Computed values

Task: estimate the SevenNet-0 (machine-learned potential) result for WMoO6 (P4cc) (-1.5% uniaxial strain along [001]).
Answer: strain energy per atom 1.664 meV/atom and uniaxial normal stress (compression negative) -2.640 GPa

Task: estimate the LAK result for a two-dimensional (2D) nanosheet of GeSSe (isotropic in-plane strain of +1.5%).
Answer: strain energy per atom 5.874 meV/atom and avg. in-plane σ2D (tension > 0) 1.543 N/m

Q: What does PBEsol give for Ti2TaNi2PdGe3 (Amm2) (+0.75% (001) biaxial strain)?
A: The strain energy per atom is 1.408 meV/atom and the average in-plane stress (σxx + σyy)/2 (tensile > 0) is 2.228 GPa.

Q: What does vdW-DF-cx give for Li5TaO5 (C2/m) (uniaxial strain ∥ [100]: +1.5%, transverse dimensions constant)?
A: The strain energy per atom is 1.135 meV/atom and the uniaxial normal stress (compression negative) is 2.400 GPa.

Task: estimate the PBE result for Pt2GeSi (Pmn21) (+2% biaxial strain in the (010) plane, other dimensions held) (remark: doubtful: it includes the strain energy of another functional's geometry).
Answer: strain energy per atom -9.727 meV/atom

Task: estimate the CHGNet 0.3.0 (machine-learned potential) result for berlinite (AlPO4) (P3121) (+3% uniaxial strain along [11-20]).
Answer: strain energy per atom 1.914 meV/atom and uniaxial normal stress (compression negative) 1.591 GPa

Task: estimate the MACE-MPA-0 (machine-learned potential) result for lithium chloride (LiCl) (P6_3mc) (-0.8% (0001) biaxial strain).
Answer: strain energy per atom 0.361 meV/atom and average in-plane stress (σxx + σyy)/2 (tensile > 0) -0.339 GPa

Q: What does PBEsol give for aphthitalite (K3NaS2O8) (+2.4% (10-10) biaxial strain)?
A: The strain energy per atom is 2.686 meV/atom and the average in-plane stress (σxx + σyy)/2 (tensile > 0) is 1.474 GPa.

Q: What does PET-OMAD-S (machine-learned potential) give for Ti2NbC2N (I4mm) (-3% axial strain in the [100] direction)?
A: The strain energy per atom is 12.29 meV/atom and the uniaxial normal stress (compression negative) is -13.14 GPa.

Task: estimate the SevenNet-0 (machine-learned potential) result for Fe6GaSn (P4/mmm) (+2.25% shear strain between [100] and [001]).
Answer: strain energy per atom 1.731 meV/atom and τ 1.884 GPa

Task: estimate the SevenNet-l3i5+D3(BJ) (machine-learned potential) result for ordered Si2.5Ge0.5N4 (Pm) (ε_biax = +1.5% in the (001) plane, all other strains zero).
Answer: strain energy per atom 7.512 meV/atom and average in-plane stress (σxx + σyy)/2 (tensile > 0) 7.280 GPa

Q: What does SevenNet-0 (machine-learned potential) give for TiBiFe2O6 (R3) (-1.5% axial strain in the [0001] direction) (remark: not the ground state)?
A: The strain energy per atom is 0.852 meV/atom and the uniaxial normal stress (compression negative) is -1.508 GPa.

Task: estimate the MACE-MPA-0 (machine-learned potential) result for HfV5CN5 (P3m1) (-1.2% (0001) biaxial strain).
Answer: strain energy per atom 3.233 meV/atom and average in-plane stress (σxx + σyy)/2 (tensile > 0) -4.593 GPa

Task: estimate the PET-OMAD-S+D3(BJ) (machine-learned potential) result for K2Na2H4SeS3 (Cm) (+2.25% shear strain between [100] and [010]).
Answer: strain energy per atom 1.006 meV/atom and τ 0.473 GPa

Task: estimate the PET-OMat-S (machine-learned potential) result for MgFeO3 (R-3) (-2% axial strain in the [0001] direction).
Answer: strain energy per atom 2.236 meV/atom and uniaxial normal stress (compression negative) -3.422 GPa

Q: What does MEAM (force field) give for Mn2Fe3 (Fmmm) (uniaxial strain ∥ [010]: +2.4%, transverse dimensions constant)?
A: The strain energy per atom is 5.606 meV/atom and the uniaxial normal stress (compression negative) is 6.082 GPa.

Task: estimate the PBE result for Sr2HgB2O6 (R-3m) (ε_biax = -3% in the (0001) plane, all other strains zero).
Answer: strain energy per atom 21.85 meV/atom and average in-plane stress (σxx + σyy)/2 (tensile > 0) -9.196 GPa

Task: estimate the PBE result for a two-dimensional (2D) nanosheet of tungsten ditelluride (WTe2) (isotropic in-plane strain of +2%).
Answer: strain energy per atom 9.929 meV/atom and avg. in-plane σ2D (tension > 0) 2.040 N/m

Q: What does LDA give for ordered Sn0.5Ge0.5C7 (P-4m2) (ε_biax = +1% in the (001) plane, all other strains zero)?
A: The strain energy per atom is 3.655 meV/atom and the average in-plane stress (σxx + σyy)/2 (tensile > 0) is 7.865 GPa.

Task: estimate the PET-OMAD-S (machine-learned potential) result for InGa2B2P5 (I-4m2) (-0.5% (001) biaxial strain).
Answer: strain energy per atom 0.480 meV/atom and average in-plane stress (σxx + σyy)/2 (tensile > 0) -0.917 GPa

Task: estimate the PBEsol result for RbYOTe (Pmm2) (-2.25% (001) biaxial strain).
Answer: strain energy per atom 5.295 meV/atom and average in-plane stress (σxx + σyy)/2 (tensile > 0) -1.086 GPa

Q: What does rigid-ion Morse (force field) give for Ge2ZrTiO8 (P2) (-0.75% biaxial strain in the (001) plane)?
A: The strain energy per atom is 1.421 meV/atom and the average in-plane stress (σxx + σyy)/2 (tensile > 0) is -2.606 GPa.

Q: What does GFN1-xTB (tight binding) give for ordered InP0.5As0.5 (R3m) (+3% (0001) biaxial strain)?
A: The strain energy per atom is 14.74 meV/atom and the average in-plane stress (σxx + σyy)/2 (tensile > 0) is 2.847 GPa.

Task: estimate the PBE result for ordered Sc0.5Al0.5N (P3m1) (+3.6% axial strain in the [11-20] direction).
Answer: strain energy per atom 7.929 meV/atom and uniaxial normal stress (compression negative) 5.486 GPa

Task: estimate the LDA result for zinc-blende aluminum antimonide (-3.6% (001) biaxial strain).
Answer: strain energy per atom 20.88 meV/atom and average in-plane stress (σxx + σyy)/2 (tensile > 0) -3.426 GPa

Task: estimate the PET-OMat-S (machine-learned potential) result for a two-dimensional (2D) nanosheet of Nb3WS4Se4 (uniaxial strain of +3% in the sheet plane, transverse to the shortest primitive vector).
Answer: strain energy per atom 6.322 meV/atom and uniaxial membrane stress (negative in compression) 2.091 N/m

Task: estimate the MACE-MPA-0 (machine-learned potential) result for Sr3AlNbO7 (I4mm) (-0.5% (001) biaxial strain).
Answer: strain energy per atom 0.377 meV/atom and average in-plane stress (σxx + σyy)/2 (tensile > 0) -0.864 GPa

Task: estimate the MACE-MPA-0 (machine-learned potential) result for strontium hafnate (SrHfO3) (Cmcm) (+1% axial strain in the [100] direction).
Answer: strain energy per atom 1.080 meV/atom and uniaxial normal stress (compression negative) 2.461 GPa

Task: estimate the PET-OMAD-S (machine-learned potential) result for Al2NP (R3m) (+0.5% uniaxial strain along [1-100]).
Answer: strain energy per atom 0.203 meV/atom and uniaxial normal stress (compression negative) 0.784 GPa

Q: What does r²SCAN+rVV10 give for KLaRu2O6 (Amm2) (+4.5% (001) biaxial strain)?
A: The strain energy per atom is 51.67 meV/atom and the average in-plane stress (σxx + σyy)/2 (tensile > 0) is 14.60 GPa.

Q: What does PBE give for ordered AlP0.5As0.5 (P-4m2) (shear strain of +4.5% between the [100] and [001] directions)?
A: The strain energy per atom is 7.794 meV/atom and the τ is 2.503 GPa.

Q: What does PET-MAD-S 1.6 (machine-learned potential) give for Hf2SnGeO8 (Cmmm) (+1.5% biaxial strain in the (010) plane)?
A: The strain energy per atom is 9.886 meV/atom and the average in-plane stress (σxx + σyy)/2 (tensile > 0) is 8.797 GPa.